First-principles data

With DFT-r2SCAN, we obtain for the (11-20) surface of Zr2Fe3Si in P63/mmc a surface formation energy of 2.35 J/m².
Calculations on the (010) surface plane of CrZn<sub>2</sub>N<sub>3</sub> in Cmc2<sub>1</sub> with DFT-r2SCAN yield a surface formation energy of 1.23 J/m².
With DFT-r2SCAN, we obtain for MgB2O4 in Pbcn a compression modulus of 72 GPa.
Calculations on the (01-12) surface plane of BiAg<sub>3</sub>Te<sub>3</sub> in R-3 with DFT-r2SCAN yield a surface formation energy of 0.22 J/m².
Calculations on MnCoLiO<sub>4</sub> in P4<sub>3</sub>22 with DFT-r2SCAN yield a volume of 9.2 A^3/atom.
With DFT-r2SCAN, we obtain for the (100) surface plane of SrTeO<sub>3</sub> in P2<sub>1</sub>/c an ionisation energy of 5.78 eV.
Calculations on Hg<sub>5</sub>TeSe<sub>4</sub> in P3m1 with r2SCAN+rVV10 yield a volume of 30.1 A^3/atom.
With DFT-r2SCAN, we obtain for MoTiZr in Imma a magnetic moment of 0.00 μ_B/atom.
With DFT-r2SCAN, we obtain for SnCo<sub>2</sub>Pr<sub>2</sub>C in Immm an elastic shear modulus of 34 GPa and an elastic modulus (E) of 91 GPa.
Calculations on chalcopyrite InLiSe<sub>2</sub> in I-42d with DFT-HSE06 yield a formation energy per atom of -1.01 eV/atom.
With r2SCAN+U, we obtain for Tl<sub>4</sub>Ni<sub>7</sub>P<sub>6</sub>O<sub>24</sub> in Cm an elastic shear modulus of 48 GPa and an elastic modulus (E) of 125 GPa.
With DFT-r2SCAN, we obtain for FeYSi<sub>3</sub> in I4mm a calculated band gap of 0.00 eV.